First-principles data

At the r2SCAN level, LaMg<sub>5</sub>Rh<sub>6</sub> (Cmmm) shows a La 5d electron count per atom (filled states) of 2.7, a DOS-weighted average of E − E<sub>F</sub> over occupied La 5d states of -2.79 eV, a La 4f electron count per atom (filled states) of 0.4, a DOS-weighted average of E − E<sub>F</sub> over occupied La 4f states of -1.72 eV, a Rh 4d electron count per atom (filled states) of 8.7 and a DOS-weighted average of E − E<sub>F</sub> over occupied Rh 4d states of -1.94 eV.

At the r2SCAN level, YVSi (P4/nmm) shows an unscreened free-electron (Drude) plasma energy of 3.09 eV, a minimum unscreened ħω_p over polarizations of 1.88 eV, a lowest plasmon energy of 16.01 eV, a total solar absorptance of an opaque surface of 50 %, a visible light transmission (VLT) through a 10 nm film of 25 % and a width of the photon-energy range with hyperbolic dispersion of 0.00 eV.